C at the Σ5 symmetric tilt GB in bcc Mo with boundary plane (310) and tilt axis [001], interstitial occupancy, solute areal density of 6.37×10¹⁴ cm⁻² by LAK + Landauer transport (remark: the same calculation in r2SCAN missed its lab check on pure metals' clean boundaries; the solute changed the boundary's structure) -> specific resistance added to the clean boundary's 1.13 fΩ m², specific resistance 1.83 fΩ m², mean electron reflection probability 68.5 %, Landauer conductance per area 0.3738 ×10¹⁵ S/m²
Mo-decorated Σ3(111)/[1-10] coherent twin GB in fcc-Cu, on Cu sites, solute coverage 1.51 atoms/nm² by LAK + Landauer transport (remark: the same calculation in r2SCAN missed its lab check on pure metals' clean boundaries; the solute hardly binds there; the solute's site lies off the boundary plane; may not be converged) -> specific resistance added to the clean boundary's 0.482 fΩ m², specific resistance 0.507 fΩ m², mean electron reflection probability 36.1 %, Landauer conductance per area 0.7120 ×10¹⁵ S/m²
O at the asymmetric 104° grain boundary (2 -3 5)/(-1 0 -1) in MnP-type NiSi, putative ground state, 3.16 solutes/nm² by PBEsol + Landauer transport (remark: the same calculation in r2SCAN missed its lab check on pure metals' clean boundaries; the solute changed the boundary's structure; may depend on the cell's size; may not be converged) -> specific resistance added to the clean boundary's 0.44 fΩ m², specific resistance 2.29 fΩ m², mean electron reflection probability (incident from the (2 -3 5) grain) 56.5 %, mean electron reflection probability (incident from the (-1 0 -1) grain) 59.8 %, Landauer conductance per area 0.2539 ×10¹⁵ S/m²
symmetric Σ5 [001] tilt grain boundary on the (210) plane of CsCl-type RuAl containing Si in place of Al, number of solute atoms per unit GB area = 0.84 nm⁻² by LAK + Landauer transport (remark: the same calculation in r2SCAN missed its lab check on pure metals' clean boundaries; may not be converged) -> specific resistance added to the clean boundary's 0.12 fΩ m², specific resistance 2.07 fΩ m², mean electron reflection probability 73.3 %, Landauer conductance per area 0.3544 ×10¹⁵ S/m²
Al at the (11-23)[1-100] symmetric tilt grain boundary in hcp Ru, substituting for Ru, 1.21 solute atoms per nm² by PBEsol + Landauer transport (remark: the same calculation in r2SCAN missed its lab check on pure metals' clean boundaries; may not be converged) -> specific resistance added to the clean boundary's -0.006 fΩ m², specific resistance 0.641 fΩ m², mean electron reflection probability 52.6 %, Landauer conductance per area 0.8199 ×10¹⁵ S/m²
interstitial H at the Σ3 (112)[1-10] symmetric tilt grain boundary in L12 Al3Sc, number of solute atoms per unit GB area = 1.22 nm⁻² by r2SCAN + Landauer transport (remark: this method missed its lab check on pure metals' clean boundaries; may not be converged) -> specific resistance added to the clean boundary's 0.010 fΩ m², specific resistance 1.78 fΩ m², mean electron reflection probability 50.1 %, Landauer conductance per area 0.2807 ×10¹⁵ S/m²
interstitial N at the Σ3 (112)[1-10] symmetric tilt grain boundary in CsCl-type NiAl, number of solute atoms per unit GB area = 2.49 nm⁻² by r2SCAN + Landauer transport (remark: this method missed its lab check on pure metals' clean boundaries) -> specific resistance added to the clean boundary's 0.403 fΩ m², specific resistance 0.693 fΩ m², mean electron reflection probability 42.1 %, Landauer conductance per area 0.6067 ×10¹⁵ S/m²
fcc Ir Σ11 (113)[1-10] symmetric tilt GB with Mo at the boundary, on Ir sites, solute coverage 8.16 atoms/nm² by PBEsol + Landauer transport (remark: the same calculation in r2SCAN missed its lab check on pure metals' clean boundaries; the solute hardly binds there; the solute's site lies off the boundary plane; may not be converged) -> specific resistance added to the clean boundary's 0.422 fΩ m², specific resistance 0.701 fΩ m², mean electron reflection probability 58.9 %, Landauer conductance per area 0.8412 ×10¹⁵ S/m²